DFT results

Compound & Method & Remark & Formation energy when neutral (from diamond-structure Si) [eV] \\
\hline
Si adatom on a freestanding 2H-MoS2 monolayer & hybrid DFT (HSE06) & not checked against measurements & 3.41 \\